| formula | system | functional | remark | result |
|---|---|---|---|---|
| bare zinc-blende ZnS(110) | C atom (bonded to H and 2 C; one of 3 alike) of intact adsorbed pyridine, adsorption density 0.82 nm⁻² | r2SCAN ΔSCF on r2SCAN+rVV10 geometries | its lab check passed, but had no case like this; less sure, as electrons probably drifted into a level that the hole pulls down | BE(C 1s) relative to E_vac of the surface prior to adsorption (single-line experimental calibration) 290.81 eV |
| fluorinated monoclinic HfO2(001), with 7.6 bridging F per nm² | C atom (bonded to H, 2 C and Ru; one of 7 alike) of intact adsorbed Ru(EtCp)2, coverage 0.95 per nm² | HSE06 ΔSCF on r2SCAN+rVV10 geometries | its lab check passed, but had no case like this; one of several forms of this termination; the surface is metastable, as it has a lower form | BE(C 1s) relative to E_vac of the surface prior to adsorption (single-line experimental calibration) 290.03 eV |
| hydroxylated β-Ga₂O₃(010) (5.8 terminal OH/nm², 5.8 bridging OH/nm²) | C atom (in C2F3O2; bonded to 3 F and C) of the adsorbed product of the step OH* + CF3COOH → O2CCF3* + H2O, adsorption density 0.73 nm⁻² | r2SCAN ΔSCF on r2SCAN+rVV10 geometries | its lab check passed, but had no case like this; the product may have lower forms | BE(C 1s) relative to E_vac of the surface prior to adsorption (single-line experimental calibration) 297.72 eV |
| clean Ge(100)-p(2×2) with buckled dimers | C atom (in C2H5; bonded to 2 H and C, and to Ge of the surface) of reacted GaEt3 (split into C4H10Ga (on Ge) and C2H5 (on Ge)), adsorption density 0.78 nm⁻² | PBEsol ΔSCF on r2SCAN+rVV10 geometries | its lab check passed, but had no case like this; other products may be lower | BE(C 1s) relative to E_vac of the surface prior to adsorption (single-line experimental calibration) 288.77 eV |
| hydroxylated monoclinic ZrO2(-111), with 2.3 terminal OH, 2.3 bridging OH and 2.3 H2O per nm² | C atom (in C9H24HfN3; bonded to 3 H and C; one of 3 alike) of the adsorbed product of the step O-H* + Hf(NEtMe)4 → O-Hf(NEtMe)3* + HNEtMe, coverage 0.75 per nm² | HSE06 ΔSCF on r2SCAN+rVV10 geometries | its lab check passed, but had no case like this; the product may have lower forms | BE(C 1s) relative to E_vac of the surface prior to adsorption (single-line experimental calibration) 289.52 eV |
| Al₂O₃(0001) (α phase, hydroxylated, terminal OH: 5.1 nm⁻², bridging OH: 5.1 nm⁻²) | C atom (in C3H9Si; bonded to 3 H and Si; one of 3 alike) of reacted SiMe3Cl (split into C3H9Si (on O) and Cl (on Al)), adsorption density 0.73 nm⁻² | PBEsol ΔSCF on r2SCAN+rVV10 geometries | its lab check passed, but had no case like this; other products may be lower | BE(C 1s) relative to E_vac of the surface prior to adsorption (single-line experimental calibration) 290.41 eV |
| bare W(110) | C atom (bonded to H and 2 C, and to 3 W of the surface) of intact adsorbed Mo(C6H6)2, coverage 0.88 per nm² | RPBE ΔSCF on r2SCAN+rVV10 geometries | its lab check passed, but had no case like this; partly dissociated, with a bond stretched by over 18% | C 1s BE (vs. E_F, one-point calibration to experiment) 284.92 eV |
| bare cubic TaN(100), distorted | C atom (bonded to 2 H, N and C; one of 4 alike) of intact adsorbed Hf(NEtMe)4, coverage 0.65 per nm² | RPBE ΔSCF on r2SCAN+rVV10 geometries | its lab check passed, but had no case like this; the thin slab distorts; the surface is metastable, as it has a lower form; the slab is probably too thin, so it may be 0.4 eV off; the hole is probably overscreened in this small cell | C 1s BE (vs. E_F, one-point calibration to experiment) 286.52 eV |